First-principles data

Within r2SCAN+rVV10, the tetragonal polymorph of Hf₀.₅Zr₀.₅O₂ (P42/nmc) with cerium replacing 12.5% of the host cations (clamped to the polar phase's (111) plane at +2% biaxial strain, in its own lowest orientation, one quasi-random Hf14Zr14Ce4O64 cell) (remark: the tetragonal cell is distorted, and is tetragonal only on average) is found to have an average Bader charge of Ce of 2.42 e and an average Bader charge of Zr of 2.69 e.